MgZn2P2 (P-3m1) by DFT-r2SCAN => volumetric mass density 4.17 g cm⁻³, energy above the convex hull of competing phases -28 meV/atom, atomisation energy per atom 2.77 eV atom⁻¹
LaTeI (Pmmn) by DFT-HSE06 => calculated E_g^dir 2.72 eV, calculated E_g^SOC 2.47 eV, volumetric mass density 4.44 g cm⁻³, energy above the convex hull of competing phases 34 meV/atom
BaPtZn (P63/mmc) by DFT-r2SCAN => volumetric mass density 8.45 g cm⁻³, energy above the convex hull of competing phases -41 meV/atom, atomisation energy per atom 3.80 eV atom⁻¹, N(E_F) 0.39 per eV per atom
tetragonal lithium indium oxide by G0W0@r2SCAN (with r2SCAN's spin-orbit coupling added) => calculated G0W0+SOC direct band gap 4.57 eV, calculated minimum direct gap minus fundamental gap from G0W0 with spin-orbit coupling 0.64 eV